Simulation summary

With TM, we obtain for a (010)-oriented surface of AlInN$_3$Sc [C2/c] (14.0-Å-thick slab) a work function of 4.7 eV.
Calculations on the (001) surface of VCr3 [Cmcm] (8.1 Å film) with DFT (PBEsol) yield a work function of 4.9 eV.
With r2SCAN+rVV10, we obtain for a (110)-oriented surface of SnTe$_3$ [P4/mmm] (9.4-Å-thick slab) a work function of 4.4 eV.
With r2SCAN meta-GGA, we obtain for the (100) surface of Ba2Au2Sn [Immm] (9.5 Å film) a work function of 2.7 eV.
Calculations on the (101) surface of Sc5Ir4In [P4/mmm] (9.2 Å film) with r2SCAN meta-GGA yield a work function of 3.5 eV.
Calculations on a (100)-oriented surface of Ga$_3$PtSr [I4mm] (8.7-Å-thick slab) with r2SCAN meta-GGA yield a work function of 3.8 eV.
With r2SCAN meta-GGA, we obtain for a (101) slab of AuTa (around 8 Å thick, {221} surface in the parent cubic setting) a work function of 4.3 eV.
With AM05, we obtain for a (10$\bar{1}$0)-oriented surface of PTe$_2$Y$_3$ [P$\bar{3}$m1] (3.6-Å-thick slab) a work function of 3.8 eV.
With HSE06 hybrid DFT, we obtain for a (100)-oriented surface of Ag$_5$Au$_3$ [I$\bar{4}$m2] (8.1-Å-thick slab) a work function of 4.2 eV.
Calculations on the (11-20) surface of ScZn2 [P6/mmm] (10.7 Å film) with DFT-LDA yield a work function of 4.4 eV.
With HSE06 hybrid DFT, we obtain for a (100)-oriented surface of CV$_3$ [Pnma] (8.2-Å-thick slab) a work function of 3.6 eV.
With r2SCAN meta-GGA, we obtain for a (001) film of RuFeIr3 (about 10 Å thick (on the ordered crystal's own axes), with Pd for the outermost Ir) (remark: doubtful) a work function of 5.0 eV.
With DFT (PBEsol), we obtain for a (010)-oriented surface of GaGeMg$_2$ [P2$_1$/m] (4.0-Å-thick slab) a work function of 4.0 eV.
With r2SCAN+D3(BJ), we obtain for a two-dimensional structure of niobium ditelluride (NbTe$_2$) [P$\bar{6}$m2] (number of layers: 3) a work function of 5.2 eV.
Calculations on a (11$\bar{2}$0)-oriented surface of Au$_2$BiSn [P$\bar{6}$m2] (4.5-Å-thick slab) with BLYP yield a work function of 3.8 eV.
With r2SCAN meta-GGA, we obtain for the (010) surface of ScZrGa4 [Imm2] (6.6 Å film) a work function of 4.4 eV.